First-principles data

Within HSE06 on r2SCAN geometries, S substituting for C at the Lomer dislocation in C (space group No. 227) (Burgers vector 1/2⟨110⟩, line along ⟨110⟩, glide plane (001), core structure: 5/7 ring, one defect per 10.1 Å of line) (remark: not checked against measurements; the crystal between the cell's cores is strongly sheared) is found to have a bulk defect level (+1/0) above E_v of 3.65 eV and a bulk defect level (0/-1) above E_v of 5.23 eV.
the surface reaction CH3CH2OH* → CH3CHOH* + H* on the (111) face of iridium at an initial methylcyclopentadienyl (MeCp) coverage of 1.9 nm⁻² (supercell area of 1.61 nm²) was studied in optB88-vdW//rev-vdW-DF2 (remark: the same calculation in rev-vdW-DF2 missed its lab check on clean surfaces' barriers), where its forward barrier E_a,fwd, referenced to the adsorbed reactant equals 0.73 eV and its reverse activation energy relative to the separately adsorbed products equals 0.86 eV.